Computed values

Within r²SCAN, tetragonal AuMn2Pd (I4/mmm, tetragonal) is found to have a shear modulus of 41 GPa and a Young's modulus of 111 GPa.
rhombohedral AlN7V6 (R-3m, rhombohedral) was studied in r²SCAN, where its shear modulus equals 261.3 GPa and its Young's modulus equals 624 GPa.
Within r²SCAN, monoclinic C3Hf2V2 (C2/m, monoclinic) is found to have a shear modulus of 152 GPa and a Young's modulus of 370 GPa.
Within r²SCAN, cubic Ba7O24Tc8 (Pm-3m, cubic) is found to have a shear modulus of 96 GPa and a Young's modulus of 246 GPa.
Within r²SCAN+U+rVV10, monoclinic Cl6NiRu (C2, monoclinic) is found to have a shear modulus of 12 GPa and a Young's modulus of 31 GPa.
Within r²SCAN+U, triclinic FeLa2O6V (P-1, triclinic) is found to have a shear modulus of 55 GPa and a Young's modulus of 150 GPa.
tetragonal Co4HgTe4 (I4/mmm, tetragonal) was studied in r²SCAN+rVV10, where its shear modulus equals 18 GPa and its Young's modulus equals 44 GPa.
monoclinic CuMoS2Se2Tl (C2, monoclinic) was studied in r²SCAN, where its shear modulus equals 11 GPa and its Young's modulus equals 25 GPa.
infinite-layer CuO2Sr (P4/mmm, tetragonal) was studied in r²SCAN+U+rVV10, where its shear modulus equals 77 GPa and its Young's modulus equals 193 GPa.
cubic H2ILi6Sb (Fm-3m, cubic) was studied in r²SCAN+rVV10, where its shear modulus equals 29 GPa and its Young's modulus equals 67 GPa.
Within r²SCAN+U, Cu2GeSiO6 (Pmma) is found to have a shear modulus of 29 GPa and a Young's modulus of 73 GPa.
tetragonal Ni3Sn (I4/mmm, tetragonal) was studied in r²SCAN, where its shear modulus equals 68 GPa and its Young's modulus equals 181 GPa.